First-principles data

hybrid DFT (HSE06) run on orthorhombic HfO2 [Pca2_1], V_O–Si_Hf, charge -1, spin 1/2, on the O site with 3 Hf at a mean 2.10 Å, about C1 symmetry, nucleus: Hf with 7 O at 2.07 to 2.26 Å, 3.15 Å from the atom with the most spin (remark: the electron may be partly the host's own) finished: spin density integrated over the atom's Voronoi cell = 0.047 electrons, PAW-sphere p spin population of the atom = 0.001 electrons, d-orbital spin population in the atom's PAW sphere = 0.036 electrons
BEEF-vdW on rev-vdW-DF2 geometries run on bare Nb(110), ordered monolayer of the thiol C4H10S (R-SH → RS* + ½ H2, R = butyl), 4.34 molecules per nm², 1 per cell (remark: not checked against measurements) finished: energy of reaction per attached molecule starting from the unfunctionalised substrate and the gas (negative if downhill) = -2.68 eV, substrate workfunction (WF) before SAM deposition = 4.68 eV